Calculations on a Ga atom (bonded to 4 O; to 5 O without the defect; 2.41 Å from the defect) at an O vacancy (charge 0; the missing O was bonded to 2 Ga and 2 Zn; nearest metals Ga at 1.4 Å, Zn at 1.6 Å, Zn at 2.3 Å, Ga at 2.4 Å and Zn at 3.5 Å) in InGaZnO<sub>4</sub> in the amorphous phase with r2SCAN (remark: such values missed their lab check; a learned potential made the glass) yield a quadrupole coupling C_Q of ⁷¹Ga of 19.0 MHz and a field-gradient asymmetry η of 0.49.
With ωB97M-V//PBE0-D3(BJ), we obtain for the gas-phase reaction In(NMe2)3 → InH(NMe2)2 + MeN=CH2 (remark: not checked against measurements) an activation enthalpy at 298 K (one step) of 161.2 kJ/mol, a Gibbs energy of activation at 298 K and 1 bar (one step) of 163 kJ/mol, a Gibbs energy of activation at 500 K and 1 bar (one step) of 163 kJ/mol and a Gibbs energy of activation at 700 K and 1 bar (one step) of 163 kJ/mol.
With DD-r²SCAN, we obtain for a tantalum-for-silicon substitution in 4H-silicon carbide (P6<sub>3</sub>mc) (at a cubic (k) Si lattice site, total spin moment 0 μB in the +1 charge state and 1 μB in the 0 charge state) a transition level above valence band (+1/0) of 2.65 eV and a transition level below conduction band (+1/0) of 0.85 eV.
With r²SCAN+rVV10, we obtain for the reaction C6H13S* + H2 → HexSH + H* at a full inhibitor layer of hexanethiol (bound by HexSH → C6H13S* + ½ H2; 5.7 per nm²) on clean ruthenium (0001) surface (1.57 nm² supercell) a Bader charge of the reacting S atom at the transition state of -0.27 e.